DFT results

Compound; Space group; Case; Theory; Result
Sn4Zr5; P6_3/mcm; -; DFT-r2SCAN; "equilibrium crystal shape (ECS) elongation 1; Wulff shape flatness 1.09; area fraction of the dominant facet family in the Wulff shape 51 %; mean specific surface energy of the Wulff polyhedron 1.42 J m-2; formation energy ΔE_f for a 5 nm crystallite -0.399 eV per atom; Wadell sphericity of the Wulff polyhedron 0.95"
Ti4Sr4CN7; P-42m; -; DFT-r2SCAN; calculated electronic band gap 0.00 eV
Ca2La3Ge3; P63/mcm; (11-20) surface; DFT-PBEsol; work function 2.51 eV
IrPt3S4; Cmmm; -; DFT-r2SCAN; formation enthalpy -0.40 eV per atom
Ge5Si3; P-43m; -; r²SCANh; calculated electronic band gap 1.07 eV
Re2WNiZn2O14; P-31c; -; r²SCAN+rVV10; K_0 63 GPa
Th4Ba2LiCsN3F13; Cmmm; -; G0W0@r²SCAN; quasi-particle gap from single-shot GW 4.67 eV
Pb2HfO6; Pbcn; neutral O vacancy, O-rich; DFT-r2SCAN; defect formation energy 1.82 eV